Calculated properties

Cs2Pd3S4 in Fmmm
functional: r2SCAN+rVV10
elongation of the equilibrium shape: 1.08
flatness of the equilibrium shape: 4.65
share of the equilibrium shape on its main form of face: 69 %
mean surface energy of the equilibrium shape: 0.40 J/m²
formation energy of a 5 nm particle: -0.776 eV per atom
sphericity of the equilibrium shape: 0.64

Ti<sub>4</sub>Co<sub>4</sub>Ge<sub>7</sub> in I4/mmm
functional: DFT-r2SCAN
elongation of the equilibrium shape: 1.04
flatness of the equilibrium shape: 1
share of the equilibrium shape on its main form of face: 20 %
mean surface energy of the equilibrium shape: 1.74 J/m²
formation energy of a 5 nm particle: -0.260 eV per atom
sphericity of the equilibrium shape: 0.98

Cu2HgSnTe2Se2 in #5
functional: r2SCAN+rVV10
elongation of the equilibrium shape: 1.02
flatness of the equilibrium shape: 1.11
share of the equilibrium shape on its main form of face: 18 %
mean surface energy of the equilibrium shape: 0.462 J/m²
formation energy of a 5 nm particle: -0.137 eV per atom
sphericity of the equilibrium shape: 0.95

Hf<sub>3</sub>Al<sub>3</sub>C<sub>5</sub> in P6<sub>3</sub>/mmc
functional: r2SCAN+rVV10
elongation of the equilibrium shape: 1
flatness of the equilibrium shape: 1.22
share of the equilibrium shape on its main form of face: 46 %
mean surface energy of the equilibrium shape: 2.48 J/m²
formation energy of a 5 nm particle: -0.487 eV per atom

Sc<sub>12</sub>Ni<sub>6</sub>Sn in Im-3
functional: DFT-r2SCAN
elongation of the equilibrium shape: 1
flatness of the equilibrium shape: 1
mean surface energy of the equilibrium shape: 1.41 J/m²
formation energy of a 5 nm particle: -0.211 eV per atom
sphericity of the equilibrium shape: 0.98
share of the equilibrium shape on {100}: 15.8 %

Sr<sub>2</sub>NiScPO<sub>3</sub> in P4/nmm
functional: DFT-r2SCAN
elongation of the equilibrium shape: 1
flatness of the equilibrium shape: 1.01
share of the equilibrium shape on its main form of face: 60 %
mean surface energy of the equilibrium shape: 0.94 J/m²
formation energy of a 5 nm particle: -2.493 eV per atom
sphericity of the equilibrium shape: 0.83

BaInSb in Pnma
functional: r2SCAN+rVV10
elongation of the equilibrium shape: 1.02
flatness of the equilibrium shape: 1.09
share of the equilibrium shape on its main form of face: 36 %
mean surface energy of the equilibrium shape: 0.61 J/m²
formation energy of a 5 nm particle: -0.739 eV per atom
sphericity of the equilibrium shape: 0.94

PmNiSi<sub>3</sub> in I4mm
functional: DFT-r2SCAN
elongation of the equilibrium shape: 1.18
flatness of the equilibrium shape: 1
share of the equilibrium shape on its main form of face: 42 %
mean surface energy of the equilibrium shape: 1.17 J/m²
formation energy of a 5 nm particle: -0.485 eV per atom
sphericity of the equilibrium shape: 0.94

LaThN<sub>2</sub> in R-3m
functional: DFT-r2SCAN
elongation of the equilibrium shape: 1
flatness of the equilibrium shape: 1.01
mean surface energy of the equilibrium shape: 1.009 J/m²
formation energy of a 5 nm particle: -1.538 eV per atom

Nd<sub>5</sub>GeS<sub>4</sub> in I4/m
functional: r2SCAN+rVV10
elongation of the equilibrium shape: 1
flatness of the equilibrium shape: 1.01
mean surface energy of the equilibrium shape: 0.86 J/m²
formation energy of a 5 nm particle: -1.937 eV per atom
sphericity of the equilibrium shape: 0.82
share of the equilibrium shape on {001}: 34.3 %

YZn<sub>3</sub>Ga in I4mm
functional: DFT-r2SCAN
elongation of the equilibrium shape: 1
flatness of the equilibrium shape: 1.05
share of the equilibrium shape on its main form of face: 44 %
mean surface energy of the equilibrium shape: 1.265 J/m²
formation energy of a 5 nm particle: -0.285 eV per atom
sphericity of the equilibrium shape: 0.95

Na6Fe(SO4)4 in P21/c
functional: r2SCAN+rVV10
elongation of the equilibrium shape: 1.05
mean surface energy of the equilibrium shape: 0.53 J/m²
formation energy of a 5 nm particle: -1.850 eV per atom

ZnSnBi<sub>2</sub> in I-42d
functional: r2SCAN+rVV10
remark: with most of the surface rearranged
elongation of the equilibrium shape: 1.04
flatness of the equilibrium shape: 1
share of the equilibrium shape on its main form of face: 51 %
mean surface energy of the equilibrium shape: 0.52 J/m²
formation energy of a 5 nm particle: 0.215 eV per atom
sphericity of the equilibrium shape: 0.96

YbRhSn in P-62m
functional: r2SCAN+rVV10
elongation of the equilibrium shape: 1
flatness of the equilibrium shape: 1.05
share of the equilibrium shape on its main form of face: 55 %
mean surface energy of the equilibrium shape: 1.376 J/m²
formation energy of a 5 nm particle: -0.621 eV per atom
sphericity of the equilibrium shape: 0.96

NdScSb in I4/mmm
functional: DFT-r2SCAN
elongation of the equilibrium shape: 1
flatness of the equilibrium shape: 1.215
mean surface energy of the equilibrium shape: 0.92 J/m²
formation energy of a 5 nm particle: -0.816 eV per atom
sphericity of the equilibrium shape: 0.92

Fe<sub>13</sub>Ni<sub>3</sub> in Amm2
functional: DFT-r2SCAN
elongation of the equilibrium shape: 1.01
flatness of the equilibrium shape: 1.01
share of the equilibrium shape on its main form of face: 27 %
mean surface energy of the equilibrium shape: 2.501 J/m²
formation energy of a 5 nm particle: 0.183 eV per atom
sphericity of the equilibrium shape: 0.97

Sc<sub>3</sub>As<sub>2</sub> in Pnma
functional: DFT-r2SCAN
elongation of the equilibrium shape: 1.07
flatness of the equilibrium shape: 1.05
share of the equilibrium shape on its main form of face: 26 %
mean surface energy of the equilibrium shape: 1.092 J/m²
formation energy of a 5 nm particle: -1.134 eV per atom
sphericity of the equilibrium shape: 0.93

Ni<sub>2</sub>Ta<sub>9</sub>S<sub>6</sub> in P-62m
functional: r2SCAN+rVV10
elongation of the equilibrium shape: 1.41
flatness of the equilibrium shape: 1
share of the equilibrium shape on its main form of face: 57 %
mean surface energy of the equilibrium shape: 1.703 J/m²
formation energy of a 5 nm particle: -0.608 eV per atom
sphericity of the equilibrium shape: 0.93

ZnSb<sub>2</sub>F<sub>8</sub> in C2/m
functional: DFT-r2SCAN
elongation of the equilibrium shape: 1.56
flatness of the equilibrium shape: 2.3
share of the equilibrium shape on its main form of face: 51 %
mean surface energy of the equilibrium shape: 0.17 J/m²
formation energy of a 5 nm particle: -2.459 eV per atom

HfTi3C2 in P-3m1
functional: DFT-r2SCAN
elongation of the equilibrium shape: 1
flatness of the equilibrium shape: 1.28
share of the equilibrium shape on its main form of face: 42 %
mean surface energy of the equilibrium shape: 2.117 J/m²
formation energy of a 5 nm particle: -0.446 eV per atom
sphericity of the equilibrium shape: 0.90

LaAuZnAs<sub>2</sub> in P3m1
functional: r2SCAN+rVV10
elongation of the equilibrium shape: 1
flatness of the equilibrium shape: 1
share of the equilibrium shape on its main form of face: 83 %
mean surface energy of the equilibrium shape: 0.594 J/m²
formation energy of a 5 nm particle: -0.685 eV per atom
sphericity of the equilibrium shape: 0.85

Eu<sub>2</sub>MgGa<sub>3</sub> in Cm
functional: DFT-r2SCAN
elongation of the equilibrium shape: 1.15
flatness of the equilibrium shape: 1.06
share of the equilibrium shape on its main form of face: 19 %
mean surface energy of the equilibrium shape: 0.836 J/m²
formation energy of a 5 nm particle: -0.351 eV per atom
sphericity of the equilibrium shape: 0.94

Hf<sub>3</sub>TlC<sub>2</sub> in P6<sub>3</sub>/mmc
functional: r2SCAN+rVV10
elongation of the equilibrium shape: 1
flatness of the equilibrium shape: 1.05
share of the equilibrium shape on its main form of face: 39 %
mean surface energy of the equilibrium shape: 2.32 J/m²
formation energy of a 5 nm particle: -0.603 eV per atom
sphericity of the equilibrium shape: 0.91

PtAgBi2 in P-3m1
functional: r2SCAN+rVV10
remark: with most of the surface rearranged
elongation of the equilibrium shape: 1.03
flatness of the equilibrium shape: 1
share of the equilibrium shape on its main form of face: 19 %
mean surface energy of the equilibrium shape: 0.866 J/m²
formation energy of a 5 nm particle: 0.023 eV per atom
sphericity of the equilibrium shape: 0.96